- one Ta atom on a substrate-free 1T-HfSe₂ single layer with an isolated Se vacancy in the upper atomic plane of Se: r2SCAN+rVV10 (remark: this method missed its lab check; may not be converged) E_TS − E_free atom for penetration through the sheet -3.55 eV, energy of the penetration transition state referenced to bulk Ta 4.76 eV, energy relative to an adatom on the pristine sheet at the transition state for passing through 1.25 eV
- single Au atom on suspended graphene with a hexavacancy (one C6 ring missing) whose 6 rim atoms are each saturated with one F: rev-vdW-DF2 on r2SCAN+rVV10 geometries (remark: the same calculation in r2SCAN+rVV10 missed its lab check) E_TS − E_free atom for penetration through the sheet 1.37 eV, energy relative to an adatom on the pristine sheet at the transition state for passing through 1.74 eV
- single W atom on free-standing monolayer 1H-MoS₂ with one S of the top layer substituted by O: r2SCAN+rVV10 (remark: this method missed its lab check; the atom pulls one of the sheet's from its place) E_TS − E_free atom for penetration through the sheet -0.57 eV, energy of the penetration transition state referenced to bulk W 7.79 eV, energy relative to an adatom on the pristine sheet at the transition state for passing through 1.36 eV
- single Ni atom on suspended graphene with a one-ring pore (six C atoms removed) and O substituted at its 6 rim sites: RPBE on r2SCAN+rVV10 geometries (remark: the same calculation in r2SCAN+rVV10 missed its lab check; the saddle is unconfirmed) E_TS − E_free atom for penetration through the sheet 0.20 eV, energy relative to an adatom on the pristine sheet at the transition state for passing through 0.96 eV